Computed values

The (Hᵢ–Va_Si) defect complex in Si (charge 0, spin 1/2, about Cs symmetry, nucleus: Si with 4 Si at 2.35 to 2.36 Å, 3.81 Å from the atom with the most spin, mean of 2 alike) was studied in DD-PBE0 on HSE06 geometries (remark: the isotropic part lacks core polarization), where its ²⁹Si isotropic hyperfine coupling constant equals -27.5 MHz and its ²⁹Si anisotropic hyperfine parameter b (with A∥ = a + 2b) equals -4.79 MHz.

The (Va_Si–P_Si) defect complex in 4H-SiC (4H polytype, charge 0, spin 3/2, on the hexagonal site of Si and the quasi-cubic site of Si, about Cs symmetry, nucleus: Si with 4 C at 1.84 to 1.90 Å, 3.71 Å from the atom with the most spin, mean of 2 alike) was studied in PBEsol on HSE06 geometries (remark: the isotropic part lacks core polarization), where its ²⁹Si isotropic hyperfine coupling constant equals 7.15 MHz and its ²⁹Si anisotropic hyperfine parameter b (with A∥ = a + 2b) equals -0.22 MHz.

The (Ge_Si–B_Si) defect complex in low quartz (SiO₂) (charge 0, spin 1/2, about C1 symmetry, nucleus: Si with 4 O at 1.61 to 1.62 Å, 3.65 Å from the atom with the most spin) was studied in r2SCAN on HSE06 geometries (remark: the isotropic part lacks core polarization), where its ²⁹Si isotropic hyperfine coupling constant equals 1.35 MHz and its ²⁹Si anisotropic hyperfine parameter b (with A∥ = a + 2b) equals -0.32 MHz.

The (Hᵢ–Al_Si) defect complex in beta-Si₃N₄ (charge -1, spin 1/2, about Cs symmetry, nucleus: Si with 4 N at 1.73 to 1.74 Å, 2.74 Å from the atom with the most spin) was studied in HSE (remark: this charge is never the stable one; the isotropic part lacks core polarization), where its ²⁹Si isotropic hyperfine coupling constant equals -2.11 MHz and its ²⁹Si anisotropic hyperfine parameter b (with A∥ = a + 2b) equals -0.48 MHz.

O on N's site next to a vacancy of N in Si2N2O [Cmc21] (charge +1, spin 1/2, about C1 symmetry, nucleus: Si with 1 O at 1.62 Å and 3 N at 1.71 to 1.73 Å, 3.0 Å from the atom with the most spin) was studied in PBEsol on HSE06 geometries (remark: this charge is never the stable one; the isotropic part lacks core polarization), where its ²⁹Si isotropic hyperfine coupling constant equals -20.2 MHz and its ²⁹Si anisotropic hyperfine parameter b (with A∥ = a + 2b) equals -1.55 MHz.

Within PBEsol on HSE06 geometries, Va_Ge in zincblende Si₀.₅Ge₀.₅ [F-43m] (an ordered alloy, charge -3, spin 1/2, about C2v symmetry, nucleus: Si with 3 Ge at 2.47 to 2.56 Å and 1 Si at 2.73 Å, with the most spin, mean of 2 alike) (remark: a lower, rearranged state exists; the state is in doubt; the isotropic part lacks core polarization) is found to have a ²⁹Si isotropic hyperfine coupling constant of -420 MHz and a ²⁹Si anisotropic hyperfine parameter b (with A∥ = a + 2b) of -8.24 MHz.

Al_Si in zircon-type HfSiO₄ (charge +1, spin 1, about C2 symmetry, nucleus: Si with 4 O at 1.62 to 1.63 Å, 3.27 Å from the atom with the most spin, mean of 2 alike) was studied in DD-PBE0 on HSE06 geometries (remark: a lower, rearranged state exists; the isotropic part lacks core polarization), where its ²⁹Si isotropic hyperfine coupling constant equals 1.70 MHz and its ²⁹Si anisotropic hyperfine parameter b (with A∥ = a + 2b) equals -0.22 MHz.